Computed values

r2SCAN + T-matrix and Boltzmann transport predicts that Hf on C's site in 4H-SiC in P63mc (4H polytype, hexagonal (h) C site, neutral, Hf relaxed off the site, like an interstitial beside a vacancy, 1e20 defects/cm³, averaged over directions) (remark: this method missed its lab check) has a lattice thermal conductivity at 300 K (with only the defect's mass change) of 135 W/(m K) and a lattice thermal conductivity at 300 K (with only the defect's force-constant change) of 160 W/(m K).